First-principles data

Crystal & System & Theory & Remark & Result \\
\hline
CH3CNC_ads on ruthenium (0001) & - & rev-vdW-DF2 & this method missed its lab check & formation energy (against CH4(g), NH3(g) and H2(g)) 3.35 eV \\
CHC(O)CHC(ads) on Mo(110) & - & optB88-vdW//rev-vdW-DF2 & the same calculation in rev-vdW-DF2 missed its lab check & formation energy (against CH4(g), H2O(g) and H2(g)) 3.18 eV \\
interstitial O in amorphous InGaZnO4 of low density (5.24 g/cm³) & at a site where it rests at charge 0 as a peroxide ion, with O bonded to In at 2.18 Å, In at 2.21 Å, and O bonded to Ga at 1.96 Å, In at 2.22 Å, Fermi level at the conduction band minimum, against ½O2 & DD-PBE0 & a learned potential made the glass; not checked against measurements, and a related check on crystals missed; a single hole may be bound too weakly; one site in one model; a lower form of another sort isn't counted & formation energy (charge -1) -0.62 eV \\